First-principles data

| formula | system | functional | remark | result |
|---|---|---|---|---|
| oxygen-deficient Bi-doped rutile TiO<sub>2</sub> (2 Ti-site Bi and 1 O vacancy in 16 f.u.) | most stable configuration found, fully relaxed cell, monoclinic Cm, parent rutile axes with a ≤ b, monodomain, constant strain, T = 0 K | PBEsol | the same calculation in r2SCAN+rVV10 missed its lab check; the rutile cell can't hold a distortion that may lower it; seems to include a switch that may be irreversible; the cell is polar, so this may be a frozen ferroelectric's response; undoped rutile TiO2 comes out much too soft | c-axis large-signal dielectric constant κ for a ±1 MV/cm field swing 361; field-induced polarisation along c at 1 MV/cm, stiffer sense 11.31 μC/cm2; stored energy per unit volume at 1 MV/cm applied along c in the stiffer sense 5.01 J/cm³; ΔP<sub>c</sub> at 1 MV/cm (E ∥ c, softer sense) 52.44 μC/cm2; c-axis energy storage density (ESD) at 1 MV/cm for the softer polarity 11.74 J/cm³ |
| Be/Sb co-substituted anatase TiO<sub>2</sub> with 1 Be and 2 Sb on the Ti sublattice per 8 f.u. | energetically most favorable arrangement found, stress-free cell (P1), referred to ideal anatase axes with a ≤ b, mechanically clamped single-domain response at 0 K | LDA | the same calculation in r2SCAN+rVV10 missed its lab check | differential permittivity along b averaged over fields from −1 to +1 MV/cm 33.9; electric-field-induced polarisation at 1 MV/cm along the stiffer of +b and −b 2.84 μC/cm2; energy storage density at 1 MV/cm along b, in the stiffer direction 1.39 J/cm³; b-axis polarization induced by a 1 MV/cm field of the softer polarity 2.99 μC/cm2; energy-storage density W at E = 1 MV/cm (E ∥ b, softer polarity) 1.48 J/cm³ |
| rutile-type TiO<sub>2</sub> | (100) film strained 50% of the way to the lattice of RhO2, space group Pnn2, the ideal rutile cell's axes, single domain at 0 K and fixed strain | PBEsol | the same calculation in r2SCAN+rVV10 missed its lab check; functionals disagree on whether it's polar; the field probably drives it into or near another form; the cell is polar, so this may be a frozen ferroelectric's response; undoped rutile TiO2 comes out much too soft | ΔD/(ε<sub>0</sub> ΔE) normal to the film between E = ±1 MV/cm 362; P<sub>ind</sub> normal to the film (E = 1 MV/cm) 31.93 μC/cm2; stored energy density U (E = 1 MV/cm, out of plane) 19.12 J/cm³ |
| CaZrO<sub>3</sub> perovskite | (110)-oriented film under 0% biaxial strain, space group P-1, pseudocubic axes with a ≤ b, single domain, 0 K, constant strain | r2SCAN+rVV10 with PBEsol's Born charges and ε∞ | not checked against measurements | ΔD/(ε<sub>0</sub> ΔE) normal to the film between E = ±1 MV/cm 44.1; P<sub>ind</sub> normal to the film (E = 1 MV/cm) 3.81 μC/cm2; stored energy density U (E = 1 MV/cm, out of plane) 1.90 J/cm³ |
| Er/F co-substituted anatase TiO<sub>2</sub> with 1 Er on the Ti sublattice and 1 F on the O sublattice per 8 f.u. | single-domain Cm phase, lowest-energy configuration sampled, clamped at its stress-free lattice, 0 K, parent anatase axes ordered a ≤ b | PBEsol | the same calculation in r2SCAN+rVV10 missed its lab check; functionals disagree on whether it's polar; the cell is polar, so this may be a frozen ferroelectric's response | differential permittivity along b averaged over fields from −1 to +1 MV/cm 123; electric-field-induced polarisation in the b direction under 1 MV/cm 10.80 μC/cm2; W<sub>st</sub> (1 MV/cm, E ∥ b) 4.01 J/cm³ |
| Pb/F co-substituted anatase TiO<sub>2</sub> with 1 Pb on the Ti sublattice and 2 F on the O sublattice per 8 f.u. | minimum-energy configuration among those examined, no residual stress, sp. gr. P-42m, anatase parent-cell axes (a ≤ b), monodomain at constant strain and 0 K | r2SCAN+rVV10 with PBEsol's Born charges and ε∞ | this method missed its lab check | differential permittivity along b averaged over fields from −1 to +1 MV/cm 47.2; electric-field-induced polarisation in the b direction under 1 MV/cm 4.09 μC/cm2; W<sub>st</sub> (1 MV/cm, E ∥ b) 2.00 J/cm³ |
| Ca-substituted perovskite SrTiO<sub>3</sub> (4 Ca on Sr sites per 8 formula units) | one quasi-random cell, (110) film at -2% biaxial strain, space group Pm, pseudocubic axes a ≤ b, single domain at 0 K and fixed strain | r2SCAN+rVV10 with PBEsol's Born charges and ε∞ | this method missed its lab check; the perovskite cell's tilts and polarity may come from its cation order; for one orientation of the dopants; the cell is polar, so this may be a frozen ferroelectric's response; omits the quantum motion that keeps real SrTiO3 non-polar | ΔD/(ε<sub>0</sub> ΔE) normal to the film between E = ±1 MV/cm 105; P<sub>ind</sub> normal to the film (E = 1 MV/cm, stiffer sense) 7.15 μC/cm2; electrostatic energy density stored at 1 MV/cm in the dielectrically stiffer direction along the film normal 3.35 J/cm³ |
| Sr<sub>4</sub>Ti<sub>3</sub>O<sub>10</sub> (Ruddlesden-Popper) | (001) film at -0.5% biaxial strain, space group Cmce, the ideal Ruddlesden-Popper cell's axes a ≤ b, single domain at 0 K and fixed strain | PBEsol | the same calculation in r2SCAN+rVV10 missed its lab check | ΔD/(ε<sub>0</sub> ΔE) normal to the film between E = ±1 MV/cm 42.3; P<sub>ind</sub> normal to the film (E = 1 MV/cm) 3.66 μC/cm2; stored energy density U (E = 1 MV/cm, out of plane) 1.83 J/cm³ |
| rutile TiO<sub>2</sub> with 2 Ti replaced by Al and 1 by Mo in a supercell of 8 formula units | Imm2 symmetry, lowest in energy of the configurations tested, zero-stress cell, axes as in ideal rutile (a ≤ b), single domain at constant strain and 0 K | r2SCAN+rVV10 with PBEsol's Born charges and ε∞ | this method missed its lab check; the cell is polar, so this may be a frozen ferroelectric's response; undoped rutile TiO2 comes out much too soft | c-axis large-signal dielectric constant κ for a ±1 MV/cm field swing 44.9; change in c-axis polarization from 0 to 1 MV/cm 3.89 μC/cm2; stored energy density U under an electric field of 1 MV/cm along c 1.93 J/cm³ |
| perovskite CaTiO<sub>3</sub>:Mg,Ta (1 Mg_Ti + 2 Ta_Ti per 8 f.u.) | stress-free P1 cell, most stable ordering found, pseudocubic frame with a ≤ b ≤ c, single-domain state at 0 K, strain held fixed | LDA | the same calculation in r2SCAN+rVV10 missed its lab check; the cell is polar, so this may be a frozen ferroelectric's response; r2SCAN+rVV10 overestimates undoped CaTiO3's permittivity | differential permittivity along b averaged over fields from −1 to +1 MV/cm 99.1; electric-field-induced polarisation at 1 MV/cm along the stiffer of +b and −b 8.65 μC/cm2; energy storage density at 1 MV/cm along b, in the stiffer direction 3.55 J/cm³; b-axis polarization induced by a 1 MV/cm field of the softer polarity 8.72 μC/cm2; energy-storage density W at E = 1 MV/cm (E ∥ b, softer polarity) 3.75 J/cm³ |
| anatase-type TiO<sub>2</sub> containing 1 oxygen vacancy and 2 Ti-site In for every 24 formula units | lowest arrangement found, stress-free, space group Pmm2, the ideal anatase cell's axes a ≤ b, single domain at 0 K and fixed strain | PBEsol | the same calculation in r2SCAN+rVV10 missed its lab check; the cell is polar, so this may be a frozen ferroelectric's response | differential permittivity along a averaged over fields from −1 to +1 MV/cm 71.3; induced polarization along the a axis at E = 1 MV/cm 6.22 μC/cm2; stored energy density at 1 MV/cm along a 2.79 J/cm³ |
| anatase TiO2 with 1 Mg for Ti and 2 F for O in 16 formula units | lowest arrangement found, stress-free, space group C2, the ideal anatase cell's axes a ≤ b, single domain at 0 K and fixed strain | r2SCAN+rVV10 with PBEsol's Born charges and ε∞ | this method missed its lab check | differential permittivity along b averaged over fields from −1 to +1 MV/cm 55.3; electric-field-induced polarisation at 1 MV/cm along the stiffer of +b and −b 4.74 μC/cm2; energy storage density at 1 MV/cm along b, in the stiffer direction 2.34 J/cm³; b-axis polarization induced by a 1 MV/cm field of the softer polarity 4.87 μC/cm2; energy-storage density W at E = 1 MV/cm (E ∥ b, softer polarity) 2.41 J/cm³ |
| hafnium-alloyed rutile TiO<sub>2</sub> containing 5 Hf in place of Ti per 8 formula units | one quasi-random cell, stress-free, space group Imm2, the ideal rutile cell's axes a ≤ b, single domain at 0 K and fixed strain | r2SCAN+rVV10 with PBEsol's Born charges and ε∞ | this method missed its lab check; the cell is polar, so this may be a frozen ferroelectric's response; undoped rutile TiO2 comes out much too soft | c-axis large-signal dielectric constant κ for a ±1 MV/cm field swing 49.0; change in c-axis polarization from 0 to 1 MV/cm 4.25 μC/cm2; stored energy density U under an electric field of 1 MV/cm along c 2.11 J/cm³ |
| Sr<sub>3</sub>Ti<sub>2</sub>O<sub>7</sub> (Ruddlesden-Popper) | film orientation: (001), biaxial strain: -1%, SG: I4/mmm, axes: ideal RP cell, a ≤ b, T: 0 K, single domain, constant strain | r2SCAN+rVV10 with PBEsol's Born charges and ε∞ | this method missed its lab check | ΔD/(ε<sub>0</sub> ΔE) normal to the film between E = ±1 MV/cm 30.8; P<sub>ind</sub> normal to the film (E = 1 MV/cm) 2.64 μC/cm2; stored energy density U (E = 1 MV/cm, out of plane) 1.32 J/cm³ |
| Ruddlesden-Popper Sr2TiO4 with 4 Ca for Sr in 4 formula units | lowest arrangement found, stress-free, space group P-421m, the ideal Ruddlesden-Popper cell's axes a ≤ b, single domain at 0 K and fixed strain | LDA | the same calculation in r2SCAN+rVV10 missed its lab check | differential permittivity along b averaged over fields from −1 to +1 MV/cm 58.0; electric-field-induced polarisation in the b direction under 1 MV/cm 5.05 μC/cm2; W<sub>st</sub> (1 MV/cm, E ∥ b) 2.49 J/cm³ |
| KNbO<sub>3</sub> perovskite | (001)-oriented film under 0% biaxial strain, space group R3m, pseudocubic axes with a ≤ b, single domain, 0 K, constant strain | LDA | the same calculation in r2SCAN+rVV10 missed its lab check; seems to include a switch that may be irreversible; the cell is polar, so this may be a frozen ferroelectric's response | ΔD/(ε<sub>0</sub> ΔE) normal to the film between E = ±1 MV/cm 266; P<sub>ind</sub> normal to the film (E = 1 MV/cm, stiffer sense) 5.07 μC/cm2; electrostatic energy density stored at 1 MV/cm in the dielectrically stiffer direction along the film normal 2.30 J/cm³ |